Relaxed structures from a DFT study of these cases:
- tricarbonyl(trimethylenemethane)ruthenium adsorbed on a full inhibitor layer of (dimethylamino)trimethylsilane (bound by SiMe3(NMe2) → SiC5H14N* + H*; 2.7 per nm²) on bare CoSi2(111), ending in a Si-Co-Si trilayer
- the reaction Ru(tmm)(CO)3 → Ru(tmm)(CO)2* + CO* (Ru(tmm)(CO)3 = tricarbonyl(trimethylenemethane)ruthenium) at a full inhibitor layer of (dimethylamino)trimethylsilane (bound by SiMe3(NMe2) → SiC5H14N* + H*; 2.7 per nm²) on bare CoSi2(111), ending in a Si-Co-Si trilayer
- the reaction [C5H14NSi]* + Ru(tmm)(CO)3 → [C5H14NSi]Ru(tmm)(CO)2* + CO (Ru(tmm)(CO)3 = tricarbonyl(trimethylenemethane)ruthenium) at a full inhibitor layer of (dimethylamino)trimethylsilane (bound by SiMe3(NMe2) → SiC5H14N* + H*; 2.7 per nm²) on bare CoSi2(111), ending in a Si-Co-Si trilayer
- tricarbonyl(trimethylenemethane)ruthenium adsorbed on a full inhibitor layer of (dimethylamino)trimethylsilane (bound by SiMe3(NMe2) → SiC5H14N* + H*; 2.7 per nm²), less one molecule per cell, on bare CoSi2(111), ending in a Si-Co-Si trilayer
- the reaction Ru(tmm)(CO)3 → Ru(tmm)(CO)2* + CO* (Ru(tmm)(CO)3 = tricarbonyl(trimethylenemethane)ruthenium) at a full inhibitor layer of (dimethylamino)trimethylsilane (bound by SiMe3(NMe2) → SiC5H14N* + H*; 2.7 per nm²), less one molecule per cell, on bare CoSi2(111), ending in a Si-Co-Si trilayer
- the reaction [C5H14NSi]* + Ru(tmm)(CO)3 → [C5H14NSi]Ru(tmm)(CO)2* + CO (Ru(tmm)(CO)3 = tricarbonyl(trimethylenemethane)ruthenium) at a full inhibitor layer of (dimethylamino)trimethylsilane (bound by SiMe3(NMe2) → SiC5H14N* + H*; 2.7 per nm²), less one molecule per cell, on bare CoSi2(111), ending in a Si-Co-Si trilayer

They can include metastable forms and reference structures, such as a clean host or a free molecule. Learned potentials proposed many of the starting structures, and made any amorphous part.

A slab (C17Co27H36N2O3RuSi56), relaxed in r2SCAN+rVV10 with the first 27 atoms held:
142
Lattice="11.2586 0 0 -5.6293 9.7502 0 0 0 27.5" pbc="T T F"
Si 0 0 6
Si 3.753 0 6
Si 7.506 0 6
Si -1.876 3.25 6
Si 1.876 3.25 6
Si 5.629 3.25 6
Si -3.753 6.5 6
Si 0 6.5 6
Si 3.753 6.5 6
Co 0 2.167 6.766
Co 3.753 2.167 6.766
Co 7.506 2.167 6.766
Co -1.876 5.417 6.766
Co 1.876 5.417 6.766
Co 5.629 5.417 6.766
Co -3.753 8.667 6.766
Co 0 8.667 6.766
Co 3.753 8.667 6.766
Si 1.876 1.083 7.532
Si 5.629 1.083 7.532
Si 9.382 1.083 7.532
Si 0 4.333 7.532
Si 3.753 4.333 7.532
Si 7.506 4.333 7.532
Si -1.876 7.583 7.532
Si 1.876 7.583 7.532
Si 5.629 7.583 7.532
Si -0.001 2.173 9.022
Si 3.735 2.181 9.042
Si 7.523 2.159 9.044
Si -1.881 5.383 9.045
Si 1.911 5.405 9.047
Si 5.628 5.421 9.035
Si -3.79 8.656 9.029
Si 0.024 8.696 9.046
Si 3.758 8.668 9.009
Co 9.417 1.064 9.834
Co -1.874 7.566 9.805
Co 1.895 7.592 9.811
Co 5.603 7.591 9.828
Co 1.849 1.078 9.859
Co 5.616 1.126 9.934
Co 0.021 4.329 9.853
Co 3.784 4.318 9.897
Co 7.499 4.317 9.86
Si -1.908 9.726 10.418
Si 0.017 6.498 10.497
Si 7.531 0.01 10.603
Si -1.86 3.245 10.584
Si 1.9 3.254 10.639
Si 3.748 6.485 10.618
Si 7.494 6.497 10.566
Si 5.643 3.301 10.733
Si 5.634 9.729 10.667
Si 1.84 1.077 12.139
Si 9.447 1.064 12.092
Si -1.866 7.574 12.099
Si 1.905 7.615 12.068
Si 5.567 7.598 12.073
Si 5.716 1.253 12.249
Si 0.058 4.327 12.179
Si 3.744 4.317 12.243
Si 7.549 4.374 12.159
Co 3.829 0.077 12.646
Co -1.819 3.246 12.843
Co 0.022 6.528 12.76
Co -3.772 6.569 12.824
Co 7.557 0.035 12.894
Co 1.913 3.186 12.958
Co 3.672 6.488 12.951
Co 5.647 9.666 13.091
Co 5.705 3.384 13.272
Si 0.045 8.696 13.276
Si -3.604 8.726 13.415
Si -0.023 2.131 13.568
Si 7.671 2.157 13.555
Si -1.884 5.441 13.582
Si 5.663 5.648 13.588
Si 3.713 8.674 13.571
Si 1.792 5.397 13.727
Si 3.794 2.125 13.77
H 3.398 7.118 14.341
H 1.357 2.755 14.365
C 5.948 3.589 14.963
H -1.574 8.073 15.064
H 6.161 1.26 15.344
Ru 6.712 7.626 15.388
C -2.098 5.46 15.49
H 1.243 7.747 15.548
H -0.242 9.474 15.628
H 2.59 1.197 15.666
C 3.483 1.848 15.688
H 1.091 4.115 15.699
H 8.61 4.55 15.738
C 1.61 5.073 15.665
C -2.331 7.969 15.831
H 2.663 4.872 15.922
H -1.082 5.363 15.897
C 5.157 6.702 15.945
H 3.118 2.828 16.021
C 5.631 0.685 16.108
O 6.162 3.726 16.096
C -2.703 6.645 16.168
C -4.983 9.137 16.401
N 4.482 1.359 16.631
N 0.959 5.961 16.602
O 4.382 6.169 16.619
C 1.38 7.345 16.561
H -2.322 8.751 16.582
H 2.432 7.501 16.835
H 6.355 0.471 16.896
O 0.285 0.271 17.04
C -3.728 6.527 17.139
H 0.049 2.991 17.205
H 0.76 7.937 17.237
H 7.127 5.545 17.354
H -1.402 3.84 17.721
C -0.352 3.662 17.966
H -3.78 7.241 17.953
H 1.95 2.225 18.222
Si 0.557 5.285 18.174
Si 4.404 1.719 18.339
H 4.88 4.199 18.26
H -1.299 6.936 18.455
H 6.291 3.256 18.72
H 2.825 4.419 18.721
H 2.263 0.615 18.847
C 5.207 3.337 18.84
C 2.616 1.649 18.864
H -0.325 3.116 18.913
H -0.666 9.141 18.965
H 6.4 0.408 19.137
C -0.56 6.459 19.1
C 2.106 5.083 19.196
C 5.316 0.377 19.266
H 2.595 6.053 19.329
H 0.007 7.238 19.612
H 2.499 2.025 19.883
H 4.997 3.535 19.895
H -1.106 5.899 19.865
H 1.885 4.681 20.188
H 5.113 0.485 20.335
